## AlGeF$_{5}$ (space group P2$_{1}$)
a switching path (energies and Berry phases in r²SCAN) results
ideal switching field: 46.0 MV/cm

## PI$_{3}$ (space group R3)
a switching path (energies and Berry phases in r²SCAN+rVV10) results
ideal switching field: 13.3 MV/cm

## WO$_{3}$ (space group R3c)
a switching path (energies and Berry phases in r²SCAN) results
ideal switching field: 6.9 MV/cm

## K$_{2}$(HTeO$_{3}$)$_{2}$·H$_{2}$O (space group P2$_{1}$)
a switching path (energies and Berry phases in r²SCAN) results
ideal switching field: 82.0 MV/cm

## PbCl$_{4}$ (space group C2/c)
a symmetry test for polarity (on r²SCAN+rVV10's structure) results
ideal switching field: 0.0 MV/cm

## Rb$_{2}$NaAlBi$_{2}$ (space group Ibam)
a symmetry test for polarity (on r²SCAN+rVV10's structure) results
ideal switching field: 0.0 MV/cm
ideal switching field over the depolarising field P/ε0: 0.0 %
depth of the polar well as a share of the barrier: 0.0 %

## NbOBr$_{2}$ (space group C2)
a switching path (energies and Berry phases in r²SCAN+rVV10) results
ideal switching field: 1.1 MV/cm

## delta-AlO(OH) (space group Pmn2$_{1}$)
a switching path (energies and Berry phases in r²SCAN+rVV10) results
ideal switching field: 10.4 MV/cm

## orthorhombic KH$_{2}$PO$_{4}$
a switching path (energies and Berry phases in r²SCAN+rVV10) results
ideal switching field: 27.5 MV/cm

## CsZnCl$_{3}$ (space group Amm2)
a switching path (energies and Berry phases in r²SCAN) results
ideal switching field: 43.4 MV/cm

## Pb$_{2}$DySbO$_{6}$ (space group R3)
a switching path (energies and Berry phases in r²SCAN) results
ideal switching field: 5.8 MV/cm

## MnSn$_{2}$F$_{6}$ (space group Ccc2)
a switching path (energies and Berry phases in r²SCAN) results
ideal switching field: 9.3 MV/cm

## Pb$_{3}$I$_{4}$Br$_{2}$ (space group R$\bar{3}$m)
a switching path results
ideal switching field: 0.0 MV/cm

## Rb6ZnS4 (space group P63mc)
a switching path (energies and Berry phases in r²SCAN+rVV10) results
ideal switching field: 322.6 MV/cm

## LiFeTi$_{2}$O$_{6}$ (space group R3)
a switching path (energies and Berry phases in r²SCAN+U) results
ideal switching field: 21.1 MV/cm

## AgZnScS$_{3}$ (space group R3m)
a switching path (energies and Berry phases in r²SCAN) results
ideal switching field: 21.8 MV/cm

## NbBr$_{5}$ (space group P$\bar{1}$)
a symmetry test for polarity (on r²SCAN+rVV10's structure) results
ideal switching field: 0.0 MV/cm

## Li$_{3}$CuBr$_{3}$Cl (space group P3m1)
a switching path (energies and Berry phases in r²SCAN) results
ideal switching field: 21.5 MV/cm

## alpha-CrO(OH) (space group R3m)
a switching path (energies and Berry phases in r²SCAN+rVV10) results
ideal switching field: 4.4 MV/cm

## Bi$_{4}$SnTe$_{7}$ (space group P$\bar{3}$m1)
a switching path results
ideal switching field: 0.0 MV/cm

## Zn$_{2}$ScNbO$_{6}$ (space group R3)
a switching path (energies and Berry phases in r²SCAN) results
ideal switching field: 4.9 MV/cm

## PbHg$_{2}$Br$_{3}$Cl$_{3}$ (space group R3)
a switching path (energies and Berry phases in r²SCAN+rVV10) results
ideal switching field: 15.7 MV/cm

## Rb4Au3Se3Br (space group P-6m2)
a symmetry test for polarity (on r²SCAN+rVV10's structure) results
ideal switching field: 0.0 MV/cm

## ScO(OH) (space group R3m)
a switching path (energies and Berry phases in r²SCAN+rVV10) results
ideal switching field: 14.6 MV/cm

## Nb$_{10}$O$_{23}$I$_{4}$ (space group Cmm2)
a switching path (energies and Berry phases in r²SCAN+rVV10) results
ideal switching field: 3.4 MV/cm

## TlOH·H$_{2}$O (space group Pc)
a switching path results
ideal switching field: 10.4 MV/cm

## Cd$_{5}$O$_{4}$(OH)$_{2}$ (space group P$\bar{3}$m1)
a symmetry test for polarity (on r²SCAN+D4's structure) results
ideal switching field: 0.0 MV/cm

## CsSbF$_{4}$ (space group P2$_{1}$)
a switching path (energies and Berry phases in r²SCAN) results
ideal switching field: 7.8 MV/cm

## LiMnF$_{3}$ (space group R3c)
a switching path (energies and Berry phases in r²SCAN+U) results
ideal switching field: 13.8 MV/cm

## CdSnF$_{4}$ (space group Aem2)
a switching path (energies and Berry phases in r²SCAN+rVV10) results
ideal switching field: 14.7 MV/cm

## VO$_{2}$(OH) (space group Cc)
a switching path (energies and Berry phases in r²SCAN+D4) results
ideal switching field: 24.4 MV/cm

## GeF$_{3}$ (space group P$\bar{1}$)
a symmetry test for polarity (on r²SCAN's structure) results
ideal switching field: 0.0 MV/cm